{"formula": "Ni6CuAl5", "sg": "#12", "case": "Ga(Ni) defect (next to 7 Al, 1 Cu and 6 Ni), 1 in 12", "xc": "r²SCAN", "density of states within about 0.4 eV of the Fermi level [states/eV per atom]": 0.413}